Computed values

[harmonic transition-state theory on RPBE//rev-vdW-DF2] elementary step MoF5* + B* ⟶ MoF4* + BF* on B-precovered Mo(110) at 23.2 B per nm², supercell area of 1.12 nm² (remark: an adsorbed state may be short-lived; a ligand has nearly left the adsorbed molecule; the barrier may be too high, as the path starts above the reactants' lowest state; only an estimate, as no saddle converged): log10 of the backward rate constant in s⁻¹ (300 °C, per site at unit coverages) = -12.6
[harmonic transition-state theory on rev-vdW-DF2] reaction O2* → 2 O* on Ru(0001) precovered with 1.3 chd per nm², 1.59 nm² cell, chd: 1,3-cyclohexadiene (remark: this method missed its lab check on clean surfaces' barriers; the search may have missed a lower arrangement of the layer; the saddle is mainly another motion than the bond's breaking): log10 of the backward rate constant in s⁻¹ (300 °C, per site at unit coverages) = -19.3